- In2Ga2P3Sb in Cmm2: GGA-PBEsol volume 24.7 Å³ per atom
- Mg₃TaN₃ in Cmcm, no. 63, +2% biaxial strain in the (100) plane: r2SCAN+SOC volume 13.4 Å³ per atom